Computed values

r²SCAN+rVV10 gives a TiB12(331) slab in Fm-3m, #225 a work function φ of 4.55 eV. r²SCAN+rVV10 gives a HfRh3B(310) slab in Pm-3m, #221 a work function φ of 4.57 eV. DFT (r2SCAN) gives a Fe3Co2Ga3(11-20) slab in R3m, #160 a work function φ of 4.62 eV. DFT (r2SCAN) predicts that a W2Al(103) slab in I4/mmm, #139 has a work function φ of 4.66 eV.